1. TlLuS$_2$ in R$\bar{3}$m, rhombohedral: r²SCAN with spin–orbit coupling hole-band spin splitting 0.00 meV, k-linear spin-splitting coefficient of the valence band 0.00 eV Å, conduction-band spin splitting 0.00 meV, linear spin-splitting coefficient of the conduction band 0.00 eV Å
2. Nd$_2$Al$_3$Ge$_4$ in Cmce, orthorhombic: DFT (r2SCAN) ε″ (interband, 0.5 eV) 45, ε″ (interband, 0.75 eV) 39, ε″ (interband, 1 eV) 43, ε″ (interband, 1.25 eV) 44, ε″ (interband, 1.5 eV) 42, ε″ (interband, 2 eV) 34
3. NdTmS$_3$ in P2$_1$/m, monoclinic: r²SCAN shifted to the HSE06 gap index of refraction at 589 nm for light polarized 24° from the c-axis 2.76, index of refraction for b-polarized light (589 nm) 2.78, refractive index at 589 nm in a direction 12° from the a axis 2.80
4. BiZn$_2$ScO$_6$ in R3, rhombohedral: DFT (r2SCAN) formation energy per atom -1.92 eV atom⁻¹
5. Ba2RhBi6 in P-3m1: r²SCAN+rVV10 main component V$_{zz}$ of the EFG tensor at Ba 2.53 ×10²¹ V/m², barium electric field gradient (EFG) asymmetry parameter 0.00, Ba quadrupolar coupling constant C$_Q$ (absolute value) 14.5 MHz, highest ν$_{NQR}$(Ba) 7.23 MHz, main component V$_{zz}$ of the EFG tensor at Rh -3.60 ×10²¹ V/m², rhodium electric field gradient (EFG) asymmetry parameter 0.00
6. rubidium potassium zinc fluoride RbK₂Zn₂F₇ in No. 139: DFT (r2SCAN) K quadrupolar coupling constant C$_Q$ (absolute value) 1.50 MHz, highest ν$_{NQR}$(K) 0.752 MHz, main component V$_{zz}$ of the EFG tensor at Zn -1.11 ×10²¹ V/m², zinc electric field gradient (EFG) asymmetry parameter 0.00, Zn quadrupolar coupling constant C$_Q$ (absolute value) 3.27 MHz, highest ν$_{NQR}$(Zn) 0.981 MHz
7. Sc$_4$MgPdCu$_2$ in R$\bar{3}$m, rhombohedral: DFT (r2SCAN) main component V$_{zz}$ of the EFG tensor at Mg -0.71 ×10²¹ V/m², magnesium electric field gradient (EFG) asymmetry parameter 0.00, Mg quadrupolar coupling constant C$_Q$ (absolute value) 3.44 MHz, highest ν$_{NQR}$(Mg) 1.03 MHz, main component V$_{zz}$ of the EFG tensor at Pd 2.96 ×10²¹ V/m², palladium electric field gradient (EFG) asymmetry parameter 0.00
8. CrH2P3O10·2H2O in P2/c: r²SCAN+U+rVV10 local magnetic moment on Cr 2.42 Bohr magnetons
9. ScRhIrZn in Pmmm, orthorhombic, 193Ir Mössbauer parameters: DFT (r2SCAN) δ(Ir) relative to metallic Ir 0.00 mm/s
10. Nb$_2$Pt$_9$Zn in P4/mmm, tetragonal: DFT (r2SCAN) Zn quadrupolar coupling constant C$_Q$ (absolute value) 3.40 MHz, highest ν$_{NQR}$(Zn) 1.02 MHz
11. CrN in Pmmn: DFT (r2SCAN) average QTAIM atomic volume of Cr 9.4 Å³, average QTAIM atomic volume of N 13.0 Å³
12. LiLaZn2Ge2 in P-3m1: DFT (r2SCAN) unscreened Drude plasma frequency ħω_p 2.49 eV, smallest eigenvalue of the unscreened plasma frequency tensor 2.19 eV, lowest plasmon energy 13.67 eV, solar absorptance of an opaque sample 49 %, T$_{vis}$ of a 10 nm film 22 %, hyperbolic bandwidth 0.00 eV
13. KCuPdS$_5$ in P2$_1$/m, monoclinic: r²SCAN shifted to the HSE06 gap calculated offset of the absorption onset above the band gap 0.09 eV, photon energy hν at the 10 per micron onset of direct absorption 2.13 eV, α at 589 nm (direct transitions only) 6.4 per μm, theoretical maximum power conversion efficiency of a 0.5 μm thick solar cell from direct absorption 20.0 %
14. Li$_2$InI$_3$ in C2/m, monoclinic: r²SCAN+rVV10 ⟨q$_{Bader}$⟩(Li) 0.89 e, ⟨q$_{Bader}$⟩(In) 0.64 e, ⟨q$_{Bader}$⟩(I) -0.81 e
15. C$_{12}$H$_{14}$BiBr$_5$N$_2$ in P2$_1$/c, monoclinic: r²SCAN+rVV10 shifted to the HSE06 gap calculated offset of the absorption onset above the band gap 0.28 eV, photon energy hν at the 10 per micron onset of direct absorption 2.54 eV, α at 589 nm (direct transitions only) 0.00 per μm, theoretical maximum power conversion efficiency of a 0.5 μm thick solar cell from direct absorption 12.5 %
16. Y$_3$Au$_2$Zn$_9$ in Immm, orthorhombic: DFT (r2SCAN) stiffness coefficient c$_{44}$ 44.7 GPa, stiffness coefficient c$_{55}$ 41.7 GPa, stiffness coefficient c$_{66}$ 50.0 GPa
17. FrKHfO$_3$ in Cmcm, orthorhombic: DFT (r2SCAN) ΔE(VB1–VB2) 0.09 eV
18. HoAgZrS$_4$ in Imma, orthorhombic: DFT (r2SCAN) electron effective mass along the b axis 0.35 m₀, effective electron mass in the a direction 0.38 m₀, electron effective mass along c 0.77 m₀
19. Sn5Se7 in C2/m, 119Sn Mössbauer spectrum: r²SCAN+rVV10 mean isomer shift δ with respect to CaSnO$_3$ or SnO$_2$ 2.73 mm/s
20. Na$_4$FeSbO$_6$ in C2, monoclinic: r²SCAN+U electron density-of-states effective mass 4.6 m₀, CB effective density of states at 300 K 2.5e+20 cm^-3, spacing of the two lowest conduction bands in the spin channel of the CBM 0.12 eV, hole effective mass 14 m₀, density of states effective mass of holes 13 m₀, N$_v$ at 300 K 1.2e+21 cm^-3
21. double perovskite La$_2$MgIrO$_6$: r²SCAN shifted to the HSE06 gap calculated offset of the absorption onset above the band gap 0.02 eV, photon energy hν at the 10 per micron onset of direct absorption 1.61 eV, α at 589 nm (direct transitions only) 13 per μm, theoretical maximum power conversion efficiency of a 0.5 μm thick solar cell from direct absorption 22.8 %
22. YIrAs in I4$_1$md, tetragonal: DFT (r2SCAN) 4d-projected local density of states at the Fermi level per eV per yttrium atom 0.42, 5d-projected local density of states at the Fermi level per eV per iridium atom 0.42, 4s-projected local density of states at the Fermi level per eV per arsenic atom 0.022, 4p-projected local density of states at the Fermi level per eV per arsenic atom 0.25
23. Zr$_2$IrAl$_3$ in P6$_3$/mmc, hexagonal: DFT (r2SCAN) bandgap calculated with spin–orbit coupling (SOC) 0.00 eV
24. YTi2Sn in Cmcm: DFT (r2SCAN) average QTAIM atomic volume of Y 17.9 Å³, average QTAIM atomic volume of Ti 16.1 Å³, average QTAIM atomic volume of Sn 38.1 Å³